Simulation summary

## antifluorite dilithium telluride
GGA-PBE results
mean electron mass: 0.35 electron masses

## CsBiSe2 [R-3m], on the lattice of TlBiSe2
GGA-PBEsol results
mean electron mass: 0.16 electron masses

## rorisite (CaFCl) [#129]
GGA-PBEsol results
mean electron mass: 0.63 electron masses

## wurtzite aluminium nitride
PBE+D3(BJ) results
mean electron mass: 0.30 electron masses

## BeCdZnTe3 [#156]
LDA results
mean electron mass: 0.10 electron masses

## beta-trilithium antimonide, +3.6% shear strain between [001] and [110]
r²SCAN results
remark: doubtful: differences from other cells or methods may come from unequal k-meshes, smearings or other settings
mean electron mass: 0.36 electron masses

## YScGaN3 [#156]
GGA-PBE results
mean electron mass: 0.36 electron masses

## LiBiSe2 [#166]
vdW-DF-C09 results
mean electron mass: 0.18 electron masses

## cubic indium(III) phosphide [#216], at 6 GPa
GLLB-SC results
mean electron mass: 0.11 electron masses
experiment: InP (F-43m) at ambient pressure: electron mass = 0.077 m_e (conductivity)

## zinc-blende CdTe [F-43m], at 2 GPa
GGA-PBE results
mean electron mass: 0.06 electron masses
experiment: CdTe (zincblende, F-43m) at ambient pressure: electron mass = 0.1 m_e (300 K)

## CsRb3Pd2C4 [#8]
GGA-PBE results
remark: doubtful
mean electron mass: 0.45 electron masses

## rutile SnO2 [P42/mnm]
SCAN results
mean electron mass: 0.21 electron masses
experiment: electron mass = 0.3 m_e (density-of-states)

## InB2N2P [#156]
LDA results
mean electron mass: 0.27 electron masses

## Sr2ZnN2 [I4/mmm]
GGA-PBEsol results
mean electron mass: 0.33 electron masses

## In2BP3 [I-4m2]
SCAN results
mean electron mass: 0.32 electron masses

## rock-salt SrTe [Fm-3m]
GLLB-SC results
mean electron mass: 0.36 electron masses

## BN [F-43m], +1.2% uniaxial strain along [110]
TPSS results
mean electron mass: 0.38 electron masses

## zinc-blende GaP [F-43m]
GGA-PBEsol results
mean electron mass: 0.31 electron masses
experiment: electron mass = 0.25 m_e (n-type, cyclotron mass, B along [100], pulsed-field cyclotron resonance)

## cubic boron monoarsenide
WC results
mean electron mass: 0.29 electron masses

## Mg4H5F3 [#44]
PBE+D3(BJ) results
mean electron mass: 0.53 electron masses

## ordered Sc0.5In0.5N [#123], at 12 GPa
LDA results
remark: doubtful
mean electron mass: 0.27 electron masses

## InAl2P2As [#156]
GGA-PBE results
remark: doubtful
mean electron mass: 0.36 electron masses

## cubic zinc(II) sulfide, +0.8% biaxial strain in the (001) plane
rev-vdW-DF2 results
mean electron mass: 0.16 electron masses
experiment: unstrained ZnS (cubic, F-43m): electron mass = 0.34 m_e

## 2H-silver gallate
GGA-PBEsol results
mean electron mass: 0.33 electron masses

## nitratine (NaNO3) [R-3c], at 2.5 GPa
r²SCAN results
mean electron mass: 2.74 electron masses

## 2H-germanium carbide, at 4.5 GPa
GFN1-xTB (tight binding) results
mean electron mass: 0.37 electron masses

## cubic perovskite caesium cadmium fluoride
GGA-PBEsol results
mean electron mass: 0.40 electron masses

## magnesium germanium nitride [#160]
GGA-PBEsol results
remark: doubtful: the gap is so narrow that the bands may be inverted
mean electron mass: 0.10 electron masses

## 3C-carborundum, -3% uniaxial strain along [001]
TPSS results
remark: doubtful: the result may have an error that comes from the set-up or the analysis
mean electron mass: 0.30 electron masses
experiment: unstrained SiC (3C, F-43m): electron mass = 0.32 m_e (conductivity)

## cubic cadmium(II) sulfide [#216], +2.4% biaxial strain in the (001) plane
PBEsol+D3 results
mean electron mass: 0.12 electron masses
experiment: unstrained CdS (P63mc): electron mass = 0.21 m_e (average weighted mass)

## ScAgSe2 [#164], -0.75% biaxial strain in the (0001) plane
LDA results
remark: doubtful: the gap is so narrow that the bands may be inverted
mean electron mass: 0.36 electron masses

## ordered Cd0.25Zn0.75O [#215]
PBE+D3(BJ) results
mean electron mass: 0.09 electron masses